DFT-r2SCAN gives In3Al3P5As (Pmm2) a lattice constant a of 4.036 Å, a lattice constant b of 4.036 Å and a lattice constant c of 17.18 Å.

DFT-r2SCAN predicts that Ir2CoNiAl4 (P4/mmm) has a lattice constant a of 4.178 Å and a lattice constant c of 5.829 Å.

HSE06+D3 predicts that Li2PdBr6 (P-31m) has a lattice constant a of 6.514 Å, a lattice constant c of 6.429 Å, a density of 4.215 g/cm³, a mean distance to the nearest neighbour of 2.515 Å and a mean spacing of the layers of 6.429 Å.

DFT-r2SCAN gives the Ru_Ag defect in Ag (1 in 27) a lattice constant a of 4.091 Å, a mean distance from the doped site to its 12 nearest neighbours of 2.867 Å and a change in volume per atom of -0.860 %.

DFT-HSE06 gives Cd2Zn3S3Se2 (R3m) a lattice constant a of 4.027 Å, a lattice constant c of 49.96 Å, a density of 4.794 g/cm³, a mean distance to the nearest neighbour of 2.445 Å and a shortest distance between two atoms of 2.346 Å.

DFT-r2SCAN predicts that Nb4HgAlC2 (Amm2) has a lattice constant a of 14.05 Å, a lattice constant b of 3.160 Å, a lattice constant c of 5.479 Å, a density of 8.508 g/cm³, a mean distance to the nearest neighbour of 2.368 Å and a mean distance from Hg to its 12 nearest neighbours of 3.095 Å.

DFT-r2SCAN predicts that Au5Cu2 (C2/c) has a lattice constant a of 12.82 Å, a lattice constant b of 4.771 Å, a lattice constant c of 7.332 Å, a density of 16.50 g/cm³, a mean distance to the nearest neighbour of 2.712 Å and a β of the conventional cell of 93.86 °.

DFT-r2SCAN predicts that the Zn_Cd defect (site 1 of 2) in MgCd3Te4 (Amm2) (1 in 12) has a lattice constant a of 4.605 Å, a lattice constant b of 9.204 Å, a lattice constant c of 12.99 Å, a mean distance from the doped site to its 4 nearest neighbours of 2.673 Å and a change in volume per atom of -1.298 %.

DFT-r2SCAN gives the Na_Ca defect in CaRhAl5 (P4/mmm) (1 in 4) a lattice constant a of 4.282 Å, a lattice constant c of 6.853 Å, a mean distance from the doped site to its 12 nearest neighbours of 2.977 Å and a change in volume per atom of -0.857 %.

DFT-PBEsol gives SrPtAl2 (R-3m) a lattice constant a of 4.296 Å, a lattice constant c of 16.86 Å, a density of 6.223 g/cm³, a mean distance to the nearest neighbour of 2.743 Å and a shortest distance between two atoms of 2.539 Å.

DFT-r2SCAN gives the P_As defect in YPt5As (P4/mmm) (1 in 4) a lattice constant a of 4.063 Å, a lattice constant c of 7.147 Å, a mean distance from the doped site to its 8 nearest neighbours of 2.473 Å and a change in volume per atom of -0.971 %.

DFT-r2SCAN gives the Al_Fe defect in FeCo3PtNi3 (R-3m) (1 in 4) a lattice constant a of 5.055 Å, a lattice constant c of 12.50 Å, a mean distance from the doped site to its 12 nearest neighbours of 2.557 Å and a change in volume per atom of 0.171 %.